ZrCl4 adsorbed on a free-standing hexagonal BN monolayer, coverage 0.74 per nm², intact
functional: r2SCAN+rVV10
d_min(Zr_ads···N_surf), nonbonded: 3.99 Å
largest change in Zr–Cl bond distance upon adsorption: 0.003 Å